Computed values

The reaction Ru(chd)(CO)3 → Ru(chd)(CO)2* + CO* (Ru(chd)(CO)3 = tricarbonyl(1,3-cyclohexadiene)ruthenium) at a full inhibitor layer of 3-hexyne (bound by hexyne → C6H9* + ½ H2; 3.2 per nm²), less one molecule per cell, on clean Ru(0001) (1.57 nm² surface unit cell) was studied in r2SCAN+rVV10 (remark: other bonds change too; the inhibitors move aside, over an unknown barrier), where its reacting Ru-C distance at the transition state (shorter of two) equals 1.88 angstrom and its reacting Ru-C distance at the transition state (longer of two) equals 2.45 angstrom.